Calculated properties

[LDA] WIr₂Ni (space group P4/mmm, No. 123): D(E) averaged from about 0.2 eV below to about 0.2 eV above EF = 0.981 states/eV per atom, average Fermi velocity = 2.886 10⁵ m/s
[r²SCAN] Sr3Ga2Se6 (space group I4/mmm) (remark: without LO-TO splitting): top zone-centre optical mode = 286 cm⁻¹
[vdW-DF-cx] AlIn3NP3 (space group Cm) (remark: doubtful: it includes the strain energy of another functional's geometry): formation energy referenced to the Cm phases of In₄NP₃ and Al₄NP₃ = -29.72 meV/atom
[GGA-PBEsol] CoPtNi₂ (space group F222, No. 22): net magnetic moment μ = 0.9 μ_B/atom
[r²SCAN] CrAs₂ (chromium diarsenide) (space group C2/m, No. 12), +4.5% strain applied along the [001] axis: minimum optical phonon frequency ω_min at the Γ point (imaginary modes negative) = 126.6 cm⁻¹
[vdW-DF-C09] SrCuSn3 (space group I4mm): D(E) averaged from about 0.2 eV below to about 0.2 eV above EF = 0.306 states/eV per atom
[GGA-PBEsol] CaMgZn₂Al₂ (space group P3̄m1, No. 164), in the BaMgZn₂Al₂ lattice: phonon-limited in-plane resistivity ρab at 300 K = 22.64 micro-ohm cm, c-axis ρe-ph at 300 K = 35.37 micro-ohm cm, electron-phonon coupling parameter = 0.696, electron mean free path (EMFP) at 300 K = 5.627 nm
[GGA-PBEsol] ordered ZnS₀.₂Te₀.₈ (space group R3m, No. 160), +3.38% shear, axes [112̄0] and [0001] (remark: without LO-TO splitting): top zone-centre optical mode = 303 cm⁻¹